Calculated properties

crystal & case & functional & remark & result \\
\hline
m-HfO$_2$ & Sr incorporated on the Hf sublattice paired with Ba incorporated on the Hf sublattice (Sr$_{\mathrm{Hf}}$–Ba$_{\mathrm{Hf}}$), charge -2, on the O site with 3 Hf at 2.04 to 2.14 Å, atom: Sr with 7 O at 2.27 to 2.88 Å, part of the defect & DFT (r2SCAN) & - & Bader charge of Sr (ground state) 1.57 e \\
baddeleyite (ZrO$_2$) & Si incorporated on the Zr sublattice paired with N incorporated on the O sublattice (Si$_{\mathrm{Zr}}$–N$_{\mathrm{O}}$), charge +2, at a 3-fold site of O, C1 symmetry, local vibrational mode: the only one, mainly a stretch of O-N & PBEsol at r²SCAN's lattice & its lab check passed, but had no case like this & harmonic wavenumber 1084 cm-1 \\